Within DFT (LDA), tetragonal Cu$_2$PtMn [P4/mmm] (at 10 GPa) (remark: doubtful) is found to have a magnetocrystalline anisotropy (positive for an easy axis) of -0.212 meV/atom and a magnetocrystalline anisotropy per volume (positive for an easy axis) of -2.860 MJ/m³.

Within TM, ScPtCo2 [P4/mmm] (spins up-up-down-down) is found to have a calculated band gap of 0.0 eV.

orthorhombic Al$_5$GaSbAs$_5$ [Pmm2] was studied in hybrid DFT (HSE06) (remark: doubtful), where its hole mass (harmonic mean over directions) equals 0.274 m_e.

Within hybrid DFT (HSE06), rhombohedral AgYSe$_2$ [R-3m] is found to have a calculated band gap of 2.5 eV.

tetragonal Al$_2$Nb$_6$C [I4/mmm] was studied in DFT (r2SCAN), where its density of states within about 0.2 eV of the Fermi level equals 0.689 states/eV per atom.

tetragonal Ni$_2$AuCuCo [P4mm] (-0.8% biaxial strain parallel to (001)) was studied in DFT (r2SCAN), where its density of states within about 0.2 eV of the Fermi level equals 0.859 states/eV per atom, its spin polarisation near the Fermi level equals -62.73 %, its largest spin moment on one atom equals 2.079 μB, its energy relative to the unstrained cell equals 0.525 meV/atom and its mean in-plane stress, positive in tension equals -0.713 GPa.

Within sX-LDA, BaSrHgSi [F-43m] (remark: doubtful: the gap is so narrow that the bands may be crossed or inverted) is found to have a calculated smallest direct gap of 0.508 eV.

monoclinic Cr$_2$Mg$_2$O$_7$ [C2/m] (parallel spins) was studied in DFT-PBEsol, where its largest spin moment on one atom equals 0.946 μB.

Within DFT (LDA), BaAlBO3F2 [P63/m] (remark: doubtful) is found to have a hole mass (harmonic mean over directions) of 4.564 m_e.

Within optB86b-vdW+SOC, cubic GaRu$_2$Fe [Fm-3m] (at 6 GPa) is found to have a magnetic moment of 0.8 μB per atom.

tetragonal Ni$_4$Co$_3$W [I4/mmm] was studied in MACE-MPA-0 (machine-learned potential), where its shear modulus (Hill average) equals 115.0 GPa, its Young's modulus (Hill average) equals 295.3 GPa, its elastic constant C11 equals 334.8 GPa, its elastic constant C12 equals 186.7 GPa, its elastic constant C13 equals 160.2 GPa and its elastic constant C33 equals 365.2 GPa.

Within MACE-MPA-0 (machine-learned potential), monoclinic Ge$_6$SnS$_3$Se$_4$ [Cm] is found to have a lowest optical phonon at the zone centre (negative if imaginary) of 55.01 cm⁻¹.

Within DFT (LDA), BaYPdNiO5 [P4mm] (on the lattice of BaYCuNiO5) is found to have a density of states within about 0.2 eV of the Fermi level of 0.267 states/eV per atom.

Within DFT-PBEsol, monoclinic Al$_3$Cu$_6$Eu$_2$Ba [C2/m] (+1.2% biaxial strain parallel to (010)) is found to have a density of states within about 0.4 eV of the Fermi level of 1.462 states/eV per atom, a spin polarisation near the Fermi level of 65.28 %, a largest spin moment on one atom of 6.766 μB, an energy relative to the unstrained cell of 2.235 meV/atom and a mean in-plane stress, positive in tension of 1.402 GPa.

Within DFT (r2SCAN), cubic PbGaMg$_4$ [Fd-3m] is found to have a formation energy of -0.1 eV per atom.

rhombohedral Ga$_2$Y$_2$Sc$_3$N$_7$ [R3m] (-1.2% biaxial strain parallel to (0001)) was studied in DFT (r2SCAN), where its lattice constant a equals 3.198 Å, its lattice constant c equals 54.74 Å, its density equals 5.652 g/cm³, its mean distance to the nearest neighbour equals 2.237 Å, its shortest distance from Y to its first shell of neighbours equals 2.339 Å and its longest distance from Y to its first shell of neighbours equals 2.363 Å.

monoclinic Al$_5$NiCoTi$_4$ [Pm] (-3% biaxial strain parallel to (010), zero out-of-plane strain) was studied in DFT (LDA), where its density of states within about 0.4 eV of the Fermi level equals 0.591 states/eV per atom.

Within DFT (r2SCAN), HfZr2Co9 [R-3m] (+1% biaxial strain in the (0001) plane) is found to have a volume of 13 Å³ per atom.

tetragonal TiHfCa$_3$O$_7$ [I4mm] (at 8 GPa) was studied in DFT (r2SCAN), where its hole mass (harmonic mean over directions) equals 1.320 m_e.

Within PET-MAD-S 1.6 (machine-learned potential), Ta5Pd2 [I4/mmm] (+2.4% uniaxial strain along [100]) is found to have a volume of 17 Å³ per atom.

Within rev-vdW-DF2, monoclinic ScSeF [C2/m] is found to have a volume of 18 Å³ per atom.

Within DFT (r2SCAN), orthorhombic Co$_2$TaY$_2$ [Immm] (-3% biaxial strain parallel to (001)) is found to have a longest distance from Ta to its first shell of neighbours of 2.415 Å and a strain normal to the (001) plane of 2.891 %.

Within hybrid DFT (HSE06), tetragonal Al$_5$Ir$_2$Ta [I4/mmm] is found to have an elastic constant C33 of 276.3 GPa, an elastic constant C44 of 105.7 GPa, a Poisson's ratio (Hill average) of 0.236, a longitudinal speed of sound in a polycrystal of 5.744 km/s, a transverse speed of sound in a polycrystal of 3.376 km/s and an elastic Debye temperature of 453.8 K.

TaTiMn [Imma] was studied in SevenNet-l3i5 (machine-learned potential), where its shear modulus (Hill average) equals 53.37 GPa, its Young's modulus (Hill average) equals 146.9 GPa, its Poisson's ratio (Hill average) equals 0.377, its longitudinal speed of sound in a polycrystal equals 5.075 km/s, its transverse speed of sound in a polycrystal equals 2.257 km/s and its elastic Debye temperature equals 307.5 K.